{"formula": "YGaCO", "sg": "R-3m", "xc": "MACE-MPA-0 (machine-learned potential)", "elastic constant C44 [GPa]": 62.81, "Poisson's ratio (Hill average)": 0.282, "longitudinal speed of sound in a polycrystal [km/s]": 6.282, "transverse speed of sound in a polycrystal [km/s]": 3.461, "elastic Debye temperature [K]": 480.5}
{"formula": "NaAlVO4", "sg": "No. 82", "xc": "GGA-PBEsol", "density of states within about 0.2 eV of the Fermi level [states/eV per atom]": 0.655, "spin polarisation near the Fermi level [%]": 100, "shear modulus (Hill average) [GPa]": 18.29, "Young's modulus (Hill average) [GPa]": 48.04, "elastic constant C11 [GPa]": 73.98, "elastic constant C12 [GPa]": 29.40}
{"formula": "Sr2TiAlO6", "sg": "No. 225", "xc": "r²SCAN", "volume [Å³ per atom]": 11.4}
{"formula": "TiPtSi", "sg": "No. 186", "xc": "r²SCAN", "volume [Å³ per atom]": 15.4}